Computed values

According to r2SCAN, La2RhGa10 intermetallic [I4/mmm] has a g(EF) of 0.29 per eV per atom. At the r2SCAN+SOC level, TlH2AsO4 [I-42d] shows a spin splitting of the valence band of 0.00 meV and a conduction-electron spin splitting of 6 meV. At the r2SCAN level, Sc2CH2 [P-3m1] shows an interband contribution to ε2 at 3 eV of 5.3 and an interband contribution to ε2 at 5 eV of 7.4. According to r2SCAN, RhPt3Cu2 [P4/mmm] has a ⟨q_Bader⟩(Rh) of 0.24 e, a ⟨q_Bader⟩(Pt) of -0.34 e and a ⟨q_Bader⟩(Cu) of 0.40 e. At the r2SCAN level, ordered Ba0.5Sr1.5Pb [Pmc21] shows an effective electron mass in the a direction of 0.095 m0, an effective mass of electrons along the crystallographic c axis of 0.21 m0 and an effective electron mass in the b direction of 0.38 m0. At the HSE06 level, ordered HgGe0.5Si0.5As2 [I-4] shows a computed smallest direct gap of 0.10 eV and a computed band gap with SOC of 0.00 eV. At the r2SCAN level, Nb2WMo6 intermetallic [C2/m] shows a ⟨V_Bader⟩(Nb) of 14.3 Å³, a ⟨V_Bader⟩(W) of 17.9 Å³ and a ⟨V_Bader⟩(Mo) of 16.4 Å³. At the r2SCAN level, ZrCuZnSn intermetallic [Pmmm] shows a Vzz(Sn) of 20.3 ×10²¹ V/m² and a Sn quadrupolar asymmetry parameter ηQ of 0.18. At the r2SCAN level, zirconium titanium nitride (Zr2TiN3) [I4/mmm] shows an interband contribution to ε2 at 0.5 eV of 6.3, an interband contribution to ε2 at 0.75 eV of 30, an interband contribution to ε2 at 1 eV of 37, an interband contribution to ε2 at 1.25 eV of 13, an interband contribution to ε2 at 1.5 eV of 7.4 and an interband contribution to ε2 at 2 eV of 2.7. At the r2SCAN+rVV10 level, cadmium bismuth antimonide (CdBiSb) [P3m1] shows a nearest-neighbour Cd–Sb distance of 3.00 Å and a nearest-neighbour Bi–Sb distance of 3.09 Å. According to r2SCAN, Ca3Mg7In4 intermetallic [C2/m] has an atomic volume of 26.0 Å³ per atom. At the r2SCAN+rVV10 level, Rb3BP2 [C2/c] shows a [10−1]-direction electron mass of 0.44 m0, a [101]-direction electron mass of 0.69 m0 and an effective electron mass in the b direction of 1.0 m0. According to r2SCAN, terbium nickel silicide (TbNi10Si2) [P4/nmm] has a formation energy of -0.41 eV/atom. According to r2SCAN, NiSrPN [P4/nmm] has a Vzz(Sr) of 2.06 ×10²¹ V/m², a Sr quadrupolar asymmetry parameter ηQ of 0.00, a magnitude of CQ(Sr) of 15.2 MHz, a highest nuclear quadrupole resonance frequency of strontium of 2.54 MHz, a Vzz(Ni) of -1.06 ×10²¹ V/m² and a Ni quadrupolar asymmetry parameter ηQ of 0.00. According to r2SCAN, ScZr2Sn2 intermetallic [P4/mbm] has a Vzz(Sc) of 0.50 ×10²¹ V/m², a Sc quadrupolar asymmetry parameter ηQ of 0.00, a magnitude of CQ(Sc) of 2.68 MHz, a highest nuclear quadrupole resonance frequency of scandium of 0.575 MHz, a Vzz(Zr) of 2.49 ×10²¹ V/m² and a Zr quadrupolar asymmetry parameter ηQ of 0.31. At the r2SCAN+rVV10 level, strontium bismuth oxide (SrBi2O4) [C2/m] shows a hole effective mass mh* at 33° from [100] of 1.1 m0, a b-axis hole mass mh,b of 2.4 m0 and a hole mass 33° off the ab-plane normal of 24 m0.